Simulation summary

At the r2SCAN shifted to the HSE06 gap level, Ca2PbO4 (space group Pbam) shows an onset of direct absorption at 1 per μm of 3.17 eV, a computed onset above band gap of 0.42 eV, an onset of direct absorption at 10 per μm of 3.76 eV, a direct absorption at 589 nm of 0.00 per μm and an efficiency of an ideal solar cell 0.5 μm thick by direct absorption of 2.7 %.
At the r2SCAN+U+rVV10 shifted to the HSE06 gap level, Rb2MgMnBr6 (rubidium magnesium manganese bromide) (space group R-3m) shows an onset of direct absorption at 1 per μm of 5.05 eV, a computed onset above band gap of 0.83 eV, an onset of direct absorption at 10 per μm of 5.32 eV, a direct absorption at 589 nm of 0.00 per μm and an efficiency of an ideal solar cell 0.5 μm thick by direct absorption of 0.0 %.
According to r2SCAN shifted to the HSE06 gap + spin-orbit coupling, CsZn2SbBr8 (space group R-3) has an onset of direct absorption at 1 per μm of 3.37 eV, a computed onset above band gap of 0.12 eV, an onset of direct absorption at 10 per μm of 3.50 eV, a direct absorption at 589 nm of 0.00 per μm and an efficiency of an ideal solar cell 0.5 μm thick by direct absorption of 1.8 %.
At the r2SCAN shifted to the HSE06 gap level, LaGa3SnS7 (space group P21/c) shows an onset of direct absorption at 1 per μm of 3.14 eV, a computed onset above band gap of 0.10 eV, an onset of direct absorption at 10 per μm of 3.46 eV, a direct absorption at 589 nm of 0.00 per μm and an efficiency of an ideal solar cell 0.5 μm thick by direct absorption of 3.2 %.
At the r2SCAN+rVV10 shifted to the HSE06 gap level, BeBrF (space group P21/c) shows an onset of direct absorption at 1 per μm of 7.14 eV, a computed onset above band gap of 0.29 eV, an onset of direct absorption at 10 per μm of 7.70 eV, a direct absorption at 589 nm of 0.00 per μm and an efficiency of an ideal solar cell 0.5 μm thick by direct absorption of 0.0 %.
At the r2SCAN+rVV10 shifted to the HSE06 gap level, Na2TlAcBr6 (space group R3) shows an onset of direct absorption at 1 per μm of 4.99 eV, a computed onset above band gap of 0.01 eV, an onset of direct absorption at 10 per μm of 5.27 eV, a direct absorption at 589 nm of 0.00 per μm and an efficiency of an ideal solar cell 0.5 μm thick by direct absorption of 0.0 %.
According to r2SCAN shifted to the HSE06 gap, LaBi3Ti3O12 (lanthanum bismuth titanium oxide) (space group Pc) has an onset of direct absorption at 1 per μm of 4.22 eV, a computed onset above band gap of 0.34 eV, an onset of direct absorption at 10 per μm of 4.57 eV, a direct absorption at 589 nm of 0.00 per μm and an efficiency of an ideal solar cell 0.5 μm thick by direct absorption of 0.0 %.
According to r2SCAN+rVV10 shifted to the HSE06 gap, K3Ca2PaSe6 (potassium calcium protactinium selenide) (space group C2/m) has an onset of direct absorption at 1 per μm of 3.11 eV, a computed onset above band gap of 0.02 eV, an onset of direct absorption at 10 per μm of 3.38 eV, a direct absorption at 589 nm of 0.00 per μm and an efficiency of an ideal solar cell 0.5 μm thick by direct absorption of 3.0 %.
According to r2SCAN+rVV10 shifted to the HSE06 gap, K2GaNpCl6 (potassium gallium neptunium chloride) (space group R3) has an onset of direct absorption at 1 per μm of 3.85 eV, a computed onset above band gap of 0.20 eV, an onset of direct absorption at 10 per μm of 4.80 eV, a direct absorption at 589 nm of 0.00 per μm and an efficiency of an ideal solar cell 0.5 μm thick by direct absorption of 0.2 %.
At the r2SCAN+rVV10 shifted to the HSE06 gap level, AlAsS4 (space group P-42c) shows an onset of direct absorption at 1 per μm of 3.36 eV, a computed onset above band gap of 0.28 eV, an onset of direct absorption at 10 per μm of 3.47 eV, a direct absorption at 589 nm of 0.00 per μm and an efficiency of an ideal solar cell 0.5 μm thick by direct absorption of 1.8 %.
At the r2SCAN shifted to the HSE06 gap level, PrPmV2O8 (praseodymium promethium vanadium oxide) (space group I-4m2) (remark: 4f levels left out) shows an onset of direct absorption at 1 per μm of 4.81 eV, a computed onset above band gap of 0.29 eV, an onset of direct absorption at 10 per μm of 5.23 eV, a direct absorption at 589 nm of 0.00 per μm and an efficiency of an ideal solar cell 0.5 μm thick by direct absorption of 0.0 %.
At the r2SCAN+rVV10 shifted to the HSE06 gap level, NH4PbI3 (space group Pnma) shows an onset of direct absorption at 1 per μm of 3.22 eV, a computed onset above band gap of 0.08 eV, an onset of direct absorption at 10 per μm of 3.82 eV, a direct absorption at 589 nm of 0.00 per μm and an efficiency of an ideal solar cell 0.5 μm thick by direct absorption of 2.6 %.
At the r2SCAN+U shifted to the HSE06 gap level, SrNiF4 (strontium nickel fluoride) (space group I4/mcm) shows an onset of direct absorption at 1 per μm of 5.13 eV, a computed onset above band gap of 0.19 eV, an onset of direct absorption at 10 per μm of 6.59 eV, a direct absorption at 589 nm of 0.00 per μm and an efficiency of an ideal solar cell 0.5 μm thick by direct absorption of 0.0 %.
At the r2SCAN+U shifted to the HSE06 gap level, Cs2Cu2NiF6 (cesium copper nickel fluoride) (space group C2/m) shows an onset of direct absorption at 1 per μm of 3.52 eV, a computed onset above band gap of 0.25 eV, an onset of direct absorption at 10 per μm of 3.83 eV, a direct absorption at 589 nm of 0.00 per μm and an efficiency of an ideal solar cell 0.5 μm thick by direct absorption of 1.4 %.
According to r2SCAN+rVV10 shifted to the HSE06 gap, C16H13N3S2 (space group P21) has an onset of direct absorption at 1 per μm of 4.17 eV, a computed onset above band gap of 0.21 eV, an onset of direct absorption at 10 per μm of 4.38 eV, a direct absorption at 589 nm of 0.00 per μm and an efficiency of an ideal solar cell 0.5 μm thick by direct absorption of 0.0 %.
At the r2SCAN+U+rVV10 shifted to the HSE06 gap level, MgMnInCl5 (magnesium manganese indium chloride) (space group C2/c) shows an onset of direct absorption at 1 per μm of 4.50 eV, a computed onset above band gap of 0.23 eV, an onset of direct absorption at 10 per μm of 4.80 eV, a direct absorption at 589 nm of 0.00 per μm and an efficiency of an ideal solar cell 0.5 μm thick by direct absorption of 0.0 %.